Ti3Sn in Pm-3m, -2.4% biaxial strain in the (110) plane by r2SCAN+SOC (remark: doubtful) -> average Fermi velocity 1.912 10⁵ m/s